First-principles data

formula; space group; method; result
SrRhGa6; P4/mmm; r²SCAN; "C11 131 GPa; C12 39.2 GPa; C13 59.3 GPa; C33 126 GPa; C44 30.8 GPa; C66 31.6 GPa"
Sc5RuAl4; P4/mmm; r²SCAN; "C11 143 GPa; C12 69.2 GPa; C13 79.8 GPa; C33 98.8 GPa; C44 90.7 GPa; C66 93.0 GPa"
Cu6InGe; Pmm2; r²SCAN; "C44 45.6 GPa; C55 47.8 GPa; C66 55.2 GPa"
LaAu2Ge2; P4/nmm; r²SCAN; "C11 131 GPa; C12 84.3 GPa; C13 88.9 GPa; C33 136 GPa; C44 37.5 GPa; C66 33.0 GPa"